DFT results

4H-SiC in P63mc, Sc on Si's site next to a vacancy of Si, on the hexagonal site of Si and the quasi-cubic site of Si, net spin 2 μB at charge -1 and 3 μB at charge -2, in a metastable form at charge -1 by HSE06 (remark: the same atoms are lower as another defect; may be a broken-symmetry spin state; the spin is unsure; the pair isn't bound at some charges) → mass-weighted displacement ΔQ between charge states -1 and -2 0.64 amu^½ Å, maximum displacement of any atom between the q = -1 and q = -2 geometries 0.08 Å